- Al7N8Sc (Cm, #8): r²SCAN (remark: signs depend on the cell's orientation) piezoelectric strain coefficient (d31) -0.1 pC/N, piezoelectric strain coefficient (d32) 0.4 pC/N, piezoelectric strain coefficient (d33) -0.3 pC/N, piezoelectric strain coefficient (d35) -2.7 pC/N
- HfO6V2 (Cm, #8): r2SCAN+U and HSE06 (remark: signs depend on the cell's orientation) piezoelectric strain coefficient (d31) -3.9 pC/N, piezoelectric strain coefficient (d32) 1.7 pC/N, piezoelectric strain coefficient (d33) 6.7 pC/N, piezoelectric strain coefficient (d35) 9.2 pC/N
- MnTi2GeO6 (R3): r2SCAN+U and HSE06 (remark: signs depend on the cell's orientation) piezoelectric strain coefficient (d11) -11.7 pC/N, piezoelectric strain coefficient (d14) 0.7 pC/N, piezoelectric strain coefficient (d15) -40.6 pC/N, piezoelectric strain coefficient (d22) -1.7 pC/N, piezoelectric strain coefficient (d31) -5.1 pC/N, piezoelectric strain coefficient (d33) 12.6 pC/N
- Hf2Ru3Sb2 (R3m, #160): r²SCAN (remark: signs depend on the cell's orientation) piezoelectric strain coefficient (d15) 2.6 pC/N, piezoelectric strain coefficient (d22) 1.4 pC/N, piezoelectric strain coefficient (d31) -0.4 pC/N, piezoelectric strain coefficient (d33) 0.4 pC/N
- Cl10CoW2 (Cc, #9): r2SCAN+U+rVV10 and HSE06 (remark: signs depend on the cell's orientation) piezoelectric strain coefficient (d31) -0.1 pC/N, piezoelectric strain coefficient (d32) -0.1 pC/N, piezoelectric strain coefficient (d33) 0.1 pC/N, piezoelectric strain coefficient (d35) -0.1 pC/N
- O4PTlZn (P2_1, #4): r²SCAN (remark: signs depend on the cell's orientation) piezoelectric strain coefficient (d14) 2.2 pC/N, piezoelectric strain coefficient (d16) -9.9 pC/N, piezoelectric strain coefficient (d21) 5.9 pC/N, piezoelectric strain coefficient (d22) 7.1 pC/N, piezoelectric strain coefficient (d23) -10.7 pC/N, piezoelectric strain coefficient (d25) -0.4 pC/N
- Ba3Mo2O9Ti (C2, #5): r2SCAN+U and PBEsol+U (remark: signs depend on the cell's orientation) piezoelectric strain coefficient (d34) -5.4 pC/N, piezoelectric strain coefficient (d36) 4.2 pC/N
- CuS8Sc4Y (R3m, #160): r²SCAN (remark: signs depend on the cell's orientation) piezoelectric strain coefficient (d15) -4.0 pC/N, piezoelectric strain coefficient (d22) 0.4 pC/N, piezoelectric strain coefficient (d31) 0.0 pC/N, piezoelectric strain coefficient (d33) 0.0 pC/N
- Zr2FePdBi2 (I-42d): r²SCAN (remark: signs depend on the cell's orientation) piezoelectric strain coefficient (d14) 16.9 pC/N, piezoelectric strain coefficient (d36) 38.4 pC/N
- Al11NO15 (P1, #1): r²SCAN (remark: signs depend on the cell's orientation) piezoelectric strain coefficient (d11) 0.0 pC/N, piezoelectric strain coefficient (d12) 0.0 pC/N, piezoelectric strain coefficient (d13) 0.1 pC/N, piezoelectric strain coefficient (d14) 0.0 pC/N, piezoelectric strain coefficient (d15) -0.2 pC/N, piezoelectric strain coefficient (d16) 2.0 pC/N
- Gd3La5O12 (P1, #1): r2SCAN and HSE06 (remark: signs depend on the cell's orientation) piezoelectric strain coefficient (d31) 0.0 pC/N, piezoelectric strain coefficient (d32) -0.1 pC/N, piezoelectric strain coefficient (d33) -0.3 pC/N, piezoelectric strain coefficient (d34) -0.2 pC/N, piezoelectric strain coefficient (d35) -0.1 pC/N, piezoelectric strain coefficient (d36) -0.1 pC/N
- CdCl2Cs2O6V2 (Cm, #8): r²SCAN (remark: signs depend on the cell's orientation) piezoelectric strain coefficient (d31) 2.5 pC/N, piezoelectric strain coefficient (d32) -5.0 pC/N, piezoelectric strain coefficient (d33) 24.7 pC/N, piezoelectric strain coefficient (d35) -6.8 pC/N
- Ga2STe3Zn (P1, #1): r2SCAN+rVV10 and r2SCAN (remark: signs depend on the cell's orientation) piezoelectric strain coefficient (d21) -1.3 pC/N, piezoelectric strain coefficient (d22) 1.8 pC/N, piezoelectric strain coefficient (d23) -0.3 pC/N, piezoelectric strain coefficient (d24) -0.6 pC/N, piezoelectric strain coefficient (d25) -1.4 pC/N, piezoelectric strain coefficient (d26) -0.7 pC/N
- GaNOZn (Pmc2_1, #26): r²SCAN (remark: signs depend on the cell's orientation) piezoelectric strain coefficient (d15) -4.1 pC/N, piezoelectric strain coefficient (d24) -7.0 pC/N, piezoelectric strain coefficient (d31) -2.0 pC/N, piezoelectric strain coefficient (d32) -3.2 pC/N, piezoelectric strain coefficient (d33) 5.8 pC/N
- Ge4P4Ru (P1, #1): r²SCAN (remark: signs depend on the cell's orientation) piezoelectric strain coefficient (d11) 1.5 pC/N, piezoelectric strain coefficient (d12) 0.0 pC/N, piezoelectric strain coefficient (d13) -0.7 pC/N, piezoelectric strain coefficient (d14) 0.6 pC/N, piezoelectric strain coefficient (d15) 0.2 pC/N, piezoelectric strain coefficient (d16) -0.5 pC/N
- Ag2CuO4P (P1, #1): r²SCAN (remark: signs depend on the cell's orientation) piezoelectric strain coefficient (d21) 2.0 pC/N, piezoelectric strain coefficient (d22) 4.2 pC/N, piezoelectric strain coefficient (d23) 1.9 pC/N, piezoelectric strain coefficient (d24) 14.8 pC/N, piezoelectric strain coefficient (d25) -17.3 pC/N, piezoelectric strain coefficient (d26) 9.2 pC/N
- Co3S2Se2V (Cmm2, #35): r2SCAN and HSE06 (remark: signs depend on the cell's orientation) piezoelectric strain coefficient (d15) 2.1 pC/N, piezoelectric strain coefficient (d24) 2.5 pC/N, piezoelectric strain coefficient (d31) 1.2 pC/N, piezoelectric strain coefficient (d32) -0.1 pC/N, piezoelectric strain coefficient (d33) -0.3 pC/N
- FeGaRuTa (F-43m, #216): r²SCAN (remark: signs depend on the cell's orientation) piezoelectric strain coefficient (d14) -2.2 pC/N
- Ga2SSe3Zn (P1, #1): r²SCAN (remark: signs depend on the cell's orientation) piezoelectric strain coefficient (d31) 0.0 pC/N, piezoelectric strain coefficient (d32) 0.2 pC/N, piezoelectric strain coefficient (d33) -0.3 pC/N, piezoelectric strain coefficient (d34) 0.6 pC/N, piezoelectric strain coefficient (d35) -0.2 pC/N, piezoelectric strain coefficient (d36) -2.3 pC/N
- Cu3SeTaTe3 (R3m, #160): r2SCAN+rVV10 and r2SCAN (remark: signs depend on the cell's orientation) piezoelectric strain coefficient (d15) 3.2 pC/N, piezoelectric strain coefficient (d22) 1.2 pC/N, piezoelectric strain coefficient (d31) 0.8 pC/N, piezoelectric strain coefficient (d33) -3.2 pC/N
- BiLaNi (F-43m, #216): r²SCAN (remark: signs depend on the cell's orientation) piezoelectric strain coefficient (d14) 9.7 pC/N
- O9Sr3V2Zr (C2, #5): r2SCAN+U and HSE06 (remark: signs depend on the cell's orientation) piezoelectric strain coefficient (d34) -12.3 pC/N, piezoelectric strain coefficient (d36) -6.8 pC/N
- LaO6RhSb (P312, #149): PBEsol+U (remark: signs depend on the cell's orientation) piezoelectric strain coefficient (d14) 4.7 pC/N, piezoelectric strain coefficient (d22) -3.8 pC/N
- zinc-blende BeO: r²SCAN (remark: signs depend on the cell's orientation) piezoelectric strain coefficient (d14) -0.2 pC/N